First-principles data

N on O's site near the interface of amorphous SiO2 on amorphous InGaZnO4 (model 2), 3.5 Å into the amorphous InGaZnO4 from interface 1 / TASK (remark: one site in one model; includes a wider rearrangement of the stack; an unsure charge correction; the same calculation in HSE06 missed its lab check) / trap energy ET − EV for the +5/-1 transition, with respect to the a-InGaZnO₄ valence band: 1.25 eV